First-principles data

Crystal, Space group, Case, Functional, d(Cu–O) for the 7th closest O atom among the neighbours of Cu and of its initial site [Å], k_stretch(Cu–O) for the 7th closest O to Cu among those adjacent to it or to its initial site [eV/Å²]
monoclinic HfO2, P21/c, "Cu on Hf's site, charge -2, 1 unpaired electron, Cu relaxed off the site", r²SCAN, 2.92, -0.7